Calculated properties

1. Cu2LaLiSe3 [Pnma], (010) facet: r²SCAN+rVV10 specific surface energy 0.56 J/m^2
2. Nb2Hf3Sb3 [I4cm]: r2SCAN meta-GGA E_f -0.40 eV/atom
3. CsNbTeO6 [P4122]: HSE06 hybrid DFT volume 15.2 Å³ per atom
4. V2Ga2In2O11 [P321]: r²SCAN+rVV10 bulk modulus B 72 GPa
5. Ga2RhNiSr [P4/nmm]: DFT-LDA bulk modulus B 105 GPa
6. BP (boron phosphide) [P63mc]: HSE06 with spin-orbit coupling calculated electronic band gap 2.04 eV; vs observed: BP (zinc blende, F-43m): band gap 2.0 eV
7. Rb4Ag3Cl10 [I4/mmm]: r²SCAN+rVV10 elongation of the equilibrium morphology 1, flatness of the Wulff construction 1.63, Wulff area ratio A_{hkl}/A_total for the dominant form 47 %, mean surface energy of the equilibrium morphology 0.24 J/m^2, formation energy of a 5 nm nanoparticle -1.411 eV/atom
8. Ga4Zn3CdSb4Te4 [R3m]: r²SCAN+rVV10 bulk modulus B 52 GPa
9. SnNi2 [I4/mmm]: r2SCAN meta-GGA E_f -0.09 eV/atom
10. Ta2HgC [P63/mmc]: r²SCAN+rVV10 volume 15.2 Å³ per atom
11. Al6ON5Cl [Cc], (100) surface: r²SCAN+rVV10 specific surface energy 0.49 J/m^2
12. SrLaAlO4 (SLAO) [P42/nmc], ion: Cu, by: interstitial, directions: 1: r²SCAN (on a learned potential's structures, which DFT didn't relax again where its forces were small, with any size correction from that potential's own relaxations) (remark: here with no correction for the supercell's size) diffusion barrier of interstitial copper along the most favourable path 0.42 eV
13. Bi2Sr2Ba2I [R-3m]: r²SCAN+rVV10 volume 43.6 Å³ per atom
14. Cu(NO3)2 (copper nitrate) [Fdd2]: r²SCAN+U+rVV10 E_f -0.42 eV/atom; vs observed: Cu(NO3)2 (orthorhombic): formation enthalpy -302.9 kJ/mol
15. La2SnO [P4/nmm]: r2SCAN meta-GGA volume 26.7 Å³ per atom
16. CaBaLiKH6 [F-43m], (111) facet: r2SCAN meta-GGA (remark: may be polar) specific surface energy 0.53 J/m^2
17. Y2MgPdO6 [P21/c], (112) surface: r2SCAN meta-GGA specific surface energy 1.66 J/m^2
18. In2SeS2 [R3m]: evGW0 calculated electronic band gap 1.64 eV
19. SiAs2O5 [Cmc21], (100) facet: r2SCAN meta-GGA specific surface energy 0.04 J/m^2
20. ThPd2S4 [I41/a]: HSE06 hybrid DFT calculated electronic band gap 1.71 eV
21. MgHg2ZnGa6As6Se4 [Pm]: r²SCAN+rVV10 theoretical density 5.80 g cm⁻³, ΔE vs. competing phases 39 meV atom⁻¹, atomization energy per atom 3.14 eV/atom
22. Zn4PS2Cl [I-42m], (101) facet: r2SCAN meta-GGA ionization energy 6.13 eV
23. Ga6Sr5O14 [P21/c], (101) facet: r2SCAN meta-GGA (remark: with the H2O split) E_ads (H2O, metal/metalloid ion site) -2.04 eV
24. Au2CuZr6 [P-62m], (21-30) facet: r2SCAN meta-GGA specific surface energy 1.68 J/m^2